Computed values

compound; system; theory; remark; result
hydroxylated monoclinic ZrO2(-111), with 4.5 bridging OH per nm²; "tetrakis(dimethylamido)zirconium adsorbed on a full inhibitor layer of acetylacetone (enol) (bound by Hacac + OH* → C5H7O2* + H2O; 3.0 per nm²), 1.33 nm² cell"; transition-state theory on ωB97M-V//r2SCAN+rVV10; "not checked against measurements; with estimated vibrations"; "log10 of the rate constant for non-dissociative desorption in s⁻¹ at 150 °C 11.3; log10 of the rate constant for non-dissociative desorption in s⁻¹ at 250 °C 12.8"
clean tungsten (110) surface; "tricarbonyl(cycloheptatriene)molybdenum adsorbed on a full inhibitor layer of 3-hexyne (bound by hexyne → C6H9* + ½ H2; 3.4 per nm²), less one molecule per cell,, A = 1.48 nm² per cell"; transition-state theory on rev-vdW-DF2//r2SCAN+rVV10; "not checked against measurements; it binds more strongly between the inhibitors; with estimated vibrations"; log10 of the rate constant for non-dissociative desorption in s⁻¹ at 150 °C 11.9